DFT results

Co2Ni7 (P-31m)
functional: r2SCAN
elastic constant (C11): 412 GPa
elastic constant (C12): 148 GPa
elastic constant (C13): 116 GPa
elastic constant (C33): 423 GPa
elastic constant (C44): 85.5 GPa
elastic constant (C15): 40.5 GPa

CuMnO3 (P-1)
functional: r2SCAN+U
elastic constant (C45): 5.7 GPa
elastic constant (C46): -7.1 GPa
elastic constant (C56): -1.5 GPa

Pd5As (C2/m)
functional: r2SCAN
elastic constant (C44): 63.4 GPa
elastic constant (C55): 34.2 GPa
elastic constant (C66): 50.1 GPa
elastic constant (C15): 2.0 GPa
elastic constant (C25): 16.2 GPa
elastic constant (C35): -2.2 GPa

P2S3 (Pmn21)
functional: r2SCAN+rVV10
elastic constant (C44): 4.5 GPa
elastic constant (C55): 27.2 GPa
elastic constant (C66): 0.6 GPa

Sr3Bi2Se6 (R-3m)
functional: r2SCAN+rVV10
elastic constant (C11): 83.7 GPa
elastic constant (C12): 23.1 GPa
elastic constant (C13): 25.0 GPa
elastic constant (C33): 49.3 GPa
elastic constant (C44): 27.6 GPa
elastic constant (C14): -12.3 GPa

NiRhIr (C2/m)
functional: r2SCAN
elastic constant (C46): 11.9 GPa

La2Mg16Zn (R3m)
functional: r2SCAN
elastic constant (C11): 83.6 GPa
elastic constant (C12): 23.6 GPa
elastic constant (C13): 15.0 GPa
elastic constant (C33): 91.9 GPa
elastic constant (C44): 29.9 GPa
elastic constant (C14): -1.3 GPa

PrSiP3 (Pna2_1)
functional: r2SCAN
elastic constant (C11): 119 GPa
elastic constant (C12): 42.9 GPa
elastic constant (C13): 13.9 GPa
elastic constant (C22): 141 GPa
elastic constant (C23): 33.0 GPa
elastic constant (C33): 167 GPa

ScPd6Sb (P4/mmm)
functional: r2SCAN
elastic constant (C11): 258 GPa
elastic constant (C12): 99.2 GPa
elastic constant (C13): 131 GPa
elastic constant (C33): 221 GPa
elastic constant (C44): 78.6 GPa
elastic constant (C66): 28.3 GPa

Pt2SnSb3 (Pm)
functional: r2SCAN
elastic constant (C11): 148 GPa
elastic constant (C12): 102 GPa
elastic constant (C13): 69.9 GPa
elastic constant (C22): 152 GPa
elastic constant (C23): 54.9 GPa
elastic constant (C33): 238 GPa

Ti4Zn2O (Fd-3m)
functional: r2SCAN
elastic constant (C11): 287 GPa
elastic constant (C12): 83.0 GPa
elastic constant (C44): 57.2 GPa

MoRh2 (Cmcm)
functional: r2SCAN
elastic constant (C44): 139 GPa
elastic constant (C55): 134 GPa
elastic constant (C66): 135 GPa